## ZrC (space group Fm-3m), dissolved Co, rich limits set by the pure elements or spontaneous vacancies, ignoring other compounds
optB86b-vdW on r2SCAN geometries results
remark: the same calculation in r2SCAN missed its lab check
equilibrium activation energy of diffusion by C vacancies, from its most stable site (Zr-rich): 1.72 eV
equilibrium activation energy of diffusion by C vacancies, from its most stable site (C-rich): 3.73 eV

## clean GaAs(001)-c(4×4)α, reaction H2S(g) → SH* + H* (dissociative adsorption; SH goes to the Ga atom and H to the As atom) at the two atoms of one dimer (bare Ga and bare As), the dimer is the middle one of its block, 1.28 nm² cell
r2SCAN+rVV10 results
remark: this method missed its lab check on barriers
activation barrier (from the adsorbed state): 0.74 eV
transition-state energy (relative to the separated reactants): 0.07 eV
reverse barrier: 0.84 eV

## clean Al(111), ordered monolayer of the sulfonic acid C12H26O3S (R-SO3H → RSO3* + ½ H2, R = dodecyl), areal density 3.63 nm⁻², 1-molecule supercell
r2SCAN+rVV10 on rev-vdW-DF2 geometries results
remark: this kind of calculation missed its lab check; such changes were mostly too negative; a thicker slab binds a little more weakly
change in work function on coating: -1.18 eV

## free-standing single layer of 1T-ZrS2 with one adsorbed platinum atom
HSE06 results
remark: such sites, shapes and spins missed their lab check
net spin moment (charge +2): 0.0 μB
distance from the Pt atom to its nearest neighbour, S (charge +2): 2.32 Å
height of the Pt atom above the sheet's outer atomic plane (charge +2): 0.27 Å
Bader charge of the Pt atom (charge +2): 0.13 e
net spin moment (charge +1): 1 μB
distance from the Pt atom to its nearest neighbour, S (charge +1): 2.26 Å

## single Ca atom on unsupported graphene with a six-carbon hole (one ring) functionalized with F, one per rim atom on all 6 rim atoms
r2SCAN+rVV10 results
remark: not checked against measurements; a trap on the path costs more to leave; leaving the opening costs more
barrier to pass through the sheet from where it lands: 0.01 eV

## interstitial H in amorphous InGaZnO4 (cooled at 3 K/ps), 168-atom sample no. 2
HSE06 (relaxed in HSE06) + transition-state theory with r2SCAN prefactors results
remark: a learned potential made the glass; the activation energy is too high, to judge by measurements
log10 of the diffusivity's Arrhenius prefactor in cm²/s (charge +1, 100 to 400 °C): -1.1

## gaseous Ti(MeCp)I3, name: triiodo(methylcyclopentadienyl)titanium
G0W0@ωB97X-D3(BJ)//ωB97X-D3(BJ) results
remark: not checked against measurements
binding energy of occupied level 19 (counted from the highest, with levels of like energy grouped): 20.4 eV
binding energy of occupied level 20 (counted from the highest, with levels of like energy grouped): 22.2 eV
binding energy of occupied level 21 (counted from the highest, with levels of like energy grouped): 23.5 eV
binding energy of occupied level 22 (counted from the highest, with levels of like energy grouped): 24.7 eV
binding energy of occupied level 23 (counted from the highest, with levels of like energy grouped): 28.1 eV

## aqueous cleavage of the Ge-Ge bond of Ge(OGeH3)2(GeH3)-GeH3 (a cluster model of germanium under its native oxide) by F⁻, 3 additional explicit water molecules, 1 M etchant, direct pathway without adduct formation
ωB97M-V/SMD//B3LYP-D4 results
remark: this method missed its lab check; no saddle was found, so a constrained structure stands in for it
Gibbs energy of the first transition state relative to the separated reactants (Ge-F forms and Ge-Ge breaks, 25 °C): 107.0 kJ/mol